Task: estimate the DFT (r2SCAN) result for tetragonal PdS (P = 6 GPa).
Answer: unit cell dimension a 6.375 Å, lattice constant c 6.552 Å, density ρ 6.908 g/cc, nearest-neighbor distance averaged over all atoms 2.308 Å, shortest S–neighbor distance in the first coordination shell 2.305 Å and maximum distance from S to its first-shell neighbors 2.333 Å
When PdS (P42/m) at ambient pressure is measured, the density is 6.6 g/cm³ (298 K). When PdS (tetragonal, P42/m) at ambient pressure is measured, a = 6.43, c = 6.63 Å.

Q: What does TPSS give for IrCu5 (space group R-3m)?
A: The DOS within ~0.2 eV of EF is 0.620 states/eV per atom.

Task: estimate the PBE+U result for K2V2B2O7 (space group P-31c).
Answer: unit cell dimension a 5.206 Å and lattice constant c 17.41 Å

Q: What does DFT (PBE) give for Sr2ZnBi2 (space group Ibam) (ε_[001] = +2.4%, uniaxial) (remark: doubtful)?
A: The DOS within ~0.2 eV of EF is 0.085 states/eV per atom.

Task: estimate the DFT (r2SCAN) result for Ta2HfW2C5 (space group C2/m).
Answer: density ρ 14.51 g/cc, nearest-neighbor distance averaged over all atoms 2.177 Å, unit cell dimension a 10.51 Å, b-axis length 3.141 Å, lattice constant c 7.712 Å and lattice angle β of the conventional cell 119.5 °

Task: estimate the DFT (r2SCAN) result for Sc4In3YN8 (space group Pm).
Answer: average volume per atom 12.3 Å³/atom

Task: estimate the DFT (PBE) result for YGaN2 (space group R-3m).
Answer: theoretical E_gap 1.53 eV

Q: What does DFT (PBE) give for a sheet of Cu2SO4?
A: The nearest-neighbor distance averaged over all atoms is 1.601 Å, the thickness excluding van der Waals radii is 1.787 Å, the b-axis length is 10.67 Å and the average nearest-neighbor distance at the 2-coordinate Cu site is 1.861 Å.